1. Ti2Ni4SnGa intermetallic (P4/mmm): DFT-r2SCAN D_calc 8.017 g/cm³, mean NN distance 2.557 Å, lattice parameter a 4.054 Å, c lattice constant 6.539 Å, mean bond length between the Sn site and its 14 nearest neighbours 2.833 Å
2. Au4B (gold boride) (R-3m): DFT-r2SCAN D_calc 16.27 g/cm³, mean NN distance 2.349 Å, lattice parameter a 6.057 Å, c lattice constant 15.39 Å, first-shell ⟨d⟩ at the Au site 2.693 Å
3. Pt10NiPd intermetallic (C2/m): DFT-PBEsol D_calc 19.78 g/cm³, mean NN distance 2.652 Å
4. CoCr2TiSe6 (cobalt chromium titanium selenide) (R3): DFT-r2SCAN D_calc 5.837 g/cm³, mean NN distance 2.469 Å, lattice parameter a 6.281 Å, c lattice constant 17.10 Å, mean bond length between the Co site and its 6 nearest neighbours 2.448 Å
5. Al2CrTeO8 (Cmmm): DFT-r2SCAN D_calc 5.204 g/cm³, mean NN distance 1.896 Å, lattice parameter a 6.175 Å, cell parameter along the b axis 6.359 Å, c lattice constant 5.875 Å, mean bond length between the Al site and its 6 nearest neighbours 1.906 Å
6. NbSi (niobium silicide) (Amm2): DFT-r2SCAN D_calc 6.305 g/cm³, mean NN distance 2.631 Å, lattice parameter a 3.898 Å, cell parameter along the b axis 3.371 Å, c lattice constant 4.849 Å, shortest Nb–X distance (X any atom) 2.631 Å
7. In4B2N3As3 (P3m1): DFT-r2SCAN D_calc 5.979 g/cm³, mean NN distance 2.049 Å, lattice parameter a 3.202 Å, c lattice constant 23.38 Å, mean bond length between the B site and its 4 nearest neighbours 1.983 Å
8. Pu2C3-type Y2C3, +0.8% uniaxial strain along [001]: DFT-r2SCAN D_calc 5.047 g/cm³, mean NN distance 1.801 Å, minimum first-shell coordination distance d_min of C 1.331 Å, longest center-to-vertex distance in the C coordination polyhedron 1.335 Å, ⟨ε⊥⟩ -0.150 % [measured: Y2C3 (Pu2C3 type, I-43d): density 5.09 g/cm³ (X-ray density; prepared at 70 kbar, 1300 C, X-ray diffraction)]
9. Sr2CN2H2 (P-3m1): DFT-HSE06 D_calc 3.032 g/cm³, mean NN distance 1.956 Å, lattice parameter a 4.055 Å, c lattice constant 8.356 Å, mean bond length between the H site and its 10 nearest neighbours 2.808 Å
10. WSn3S7Te (Pm): r²SCAN+rVV10 D_calc 5.242 g/cm³, mean NN distance 2.527 Å, lattice parameter a 6.437 Å, cell parameter along the b axis 3.575 Å, c lattice constant 12.48 Å, angle β between the conventional lattice vectors a and c 100.2 °
11. SbPS2Se2 (P1): DFT-PBEsol D_calc 4.074 g/cm³, mean NN distance 2.187 Å, lattice parameter a 5.706 Å, cell parameter along the b axis 5.832 Å, c lattice constant 5.887 Å, mean bond length between the Sb site and its 4 nearest neighbours 2.694 Å
12. Mn3Ga intermetallic (Fm-3m): DFT-r2SCAN (remark: not the ground state) D_calc 6.664 g/cm³, mean NN distance 2.667 Å, lattice parameter a 6.160 Å, mean bond length between the Mn site and its 8 nearest neighbours 2.667 Å [measured: Mn3Ga (D0_3, Fm-3m): a = 5.91 Å (cubic, out-of-plane parameter, film on V (001)); Mn3Ga (tetragonal, I4/mmm): density 7184 kg/m³ (300 K, from X-ray cell)]
13. LaBi3Mo4N12 (lanthanum bismuth molybdenum nitride) (C2): DFT-HSE06 D_calc 6.602 g/cm³, mean NN distance 1.909 Å, lattice parameter a 10.97 Å, cell parameter along the b axis 10.20 Å, c lattice constant 6.228 Å, angle β between the conventional lattice vectors a and c 107.9 °
14. ordered Hf0.25Ti0.75Al2 (Cm): DFT-r2SCAN D_calc 4.607 g/cm³, mean NN distance 2.731 Å, lattice parameter a 7.883 Å, cell parameter along the b axis 8.068 Å, c lattice constant 6.407 Å, angle β between the conventional lattice vectors a and c 107.9 °
15. BiBr2I (C2/m): HSE06+D3 D_calc 5.112 g/cm³, mean NN distance 2.918 Å, lattice parameter a 7.241 Å, cell parameter along the b axis 13.06 Å, c lattice constant 7.121 Å, angle β between the conventional lattice vectors a and c 107.0 °
16. Cu2FeGeSe4 (Pmn21): DFT-r2SCAN (remark: not the ground state) D_calc 5.463 g/cm³, mean NN distance 2.404 Å, lattice parameter a 7.893 Å, cell parameter along the b axis 6.770 Å, c lattice constant 6.501 Å, mean bond length between the Fe site and its 4 nearest neighbours 2.441 Å [measured: Cu2FeGeSe4 (tetragonal, I-42m): density 5.47 g/cm³ (calculated from X-ray cell)]
17. Ca3MgIn16 (Pm): DFT-PBEsol D_calc 6.315 g/cm³, mean NN distance 3.032 Å, lattice parameter a 6.272 Å, cell parameter along the b axis 6.064 Å, c lattice constant 13.70 Å, angle β between the conventional lattice vectors a and c 90.94 °
18. BaCdZnBi2 (Cmc21): DFT-r2SCAN D_calc 7.615 g/cm³, mean NN distance 3.004 Å, lattice parameter a 4.592 Å, cell parameter along the b axis 19.24 Å, c lattice constant 7.238 Å, mean bond length between the Cd site and its 7 nearest neighbours 3.233 Å
19. VFeCoNi intermetallic (Pmmm): DFT-PBEsol (remark: doubtful) D_calc 8.668 g/cm³, mean NN distance 2.468 Å, lattice parameter a 3.461 Å, cell parameter along the b axis 3.519 Å, c lattice constant 3.530 Å, mean bond length between the Fe site and its 12 nearest neighbours 2.477 Å
20. AgGa4AlSe8 (silver gallium aluminum selenide) (P-42m): DFT-r2SCAN D_calc 4.957 g/cm³, mean NN distance 2.413 Å, lattice parameter a 5.480 Å, c lattice constant 11.66 Å, mean bond length between the Ga site and its 4 nearest neighbours 2.436 Å
21. PbGeSe2 (R-3m): DFT-r2SCAN D_calc 7.072 g/cm³, mean NN distance 2.927 Å, lattice parameter a 4.156 Å, c lattice constant 41.24 Å, mean bond length between the Pb site and its 6 nearest neighbours 3.054 Å
22. ordered Sc0.25Al0.75N (P-43m): DFT-r2SCAN D_calc 3.316 g/cm³, mean NN distance 1.933 Å
23. Hg6S5Se (C222): DFT-r2SCAN D_calc 7.505 g/cm³, mean NN distance 2.574 Å, lattice parameter a 5.973 Å, cell parameter along the b axis 17.89 Å, c lattice constant 5.973 Å, mean bond length between the Hg site and its 4 nearest neighbours 2.586 Å
24. Zr3Ga2 intermetallic (P4/mbm): DFT-r2SCAN D_calc 6.889 g/cm³, mean NN distance 2.715 Å, lattice parameter a 7.338 Å, c lattice constant 3.699 Å, first-shell ⟨d⟩ at the Zr site 3.061 Å [measured: a = 7.349, c = 3.692 Å (U3Si2 type)]
25. Rb2InBiCl6 (R3): DFT-HSE06 D_calc 3.231 g/cm³, mean NN distance 2.882 Å, lattice parameter a 7.920 Å, c lattice constant 20.08 Å, mean bond length between the Rb site and its 6 nearest neighbours 3.385 Å
26. Mn2C (I4/mcm): DFT-r2SCAN D_calc 7.120 g/cm³, mean NN distance 2.172 Å, lattice parameter a 5.014 Å, c lattice constant 4.523 Å, mean bond length between the C site and its 10 nearest neighbours 2.190 Å
27. LiLu2NbO6 (lithium lutetium niobium oxide) (P21/c): DFT-HSE06 D_calc 7.749 g/cm³, mean NN distance 2.022 Å, lattice parameter a 5.256 Å, cell parameter along the b axis 5.504 Å, c lattice constant 9.433 Å, angle β between the conventional lattice vectors a and c 121.0 °
28. Ga3AlAsSb3 (R3m): DFT-r2SCAN D_calc 5.102 g/cm³, mean NN distance 2.583 Å, lattice parameter a 4.273 Å, c lattice constant 41.76 Å, mean bond length between the As site and its 4 nearest neighbours 2.546 Å
29. ordered PbTe0.75Se0.25 (Pm-3m): DFT-PBEsol D_calc 8.368 g/cm³, mean NN distance 3.175 Å, lattice parameter a 6.350 Å, mean bond length between the Pb site and its 6 nearest neighbours 3.175 Å
30. Dy2S2Te (I4/mmm): DFT-PBEsol D_calc 6.744 g/cm³, mean NN distance 2.832 Å, lattice parameter a 4.330 Å, c lattice constant 13.57 Å, mean bond length between the Dy site and its 4 nearest neighbours 2.642 Å
31. PtRe2Se2Te4 (P-6m2): r²SCAN+rVV10 D_calc 8.952 g/cm³, mean NN distance 2.649 Å, lattice parameter a 3.624 Å, c lattice constant 20.15 Å, mean bond length between the Re site and its 6 nearest neighbours 2.697 Å
32. LuSe (lutetium selenide) (P63/mmc): DFT-r2SCAN D_calc 9.478 g/cm³, mean NN distance 2.786 Å, lattice parameter a 3.887 Å, c lattice constant 13.60 Å, mean bond length between the Se site and its 6 nearest neighbours 2.817 Å